Calculated properties

| compound | space group | case | functional | result |
|---|---|---|---|---|
| monoclinic LaSbSe | C2/m | - | DFT-HSE06 | calculated band gap 0.00 eV |
| monoclinic Mg₃Si₄(BF₄)₆F₁₆ | C2 | - | DFT-r2SCAN | mean atomic volume 13.8 Å³/atom |
| AgBI4 | I-4 | (112) surface | DFT-r2SCAN | surface energy 0.10 J/m2 |
| monoclinic AlGeBi | P2/m | - | r2SCAN+rVV10 | ΔEf 0.06 eV/atom |